Simulation summary

When the etch step F(g) → F (on the site's own Si), with the surface's Ge-Si (the named bond) parted (the first reaction of F• near the Si-Ge dimer bond of (*Ge)2(*GeF)SiF) on Si0.5Ge0.5(100)-(2×1), with one F on each dimer atom (at a site where one Si atom starts bonded to F at 1.59, Ge at 2.38, Ge at 2.39, Ge at 2.46 Å, 1.22 nm² cell) is calculated with HSE06-D3(BJ)//r²SCAN+rVV10 (remark: not checked against measurements; one random arrangement of the alloy), the reaction energy from the separated reactants to the product is -4.19 eV.
We ran optB88-vdW//rev-vdW-DF2 on *CH3N → *CH2N + *H on NiSi2(111) (Si-terminated) (remark: not checked against measurements) and found that its reaction energy at infinite separation of the adsorbed species is -0.02 eV.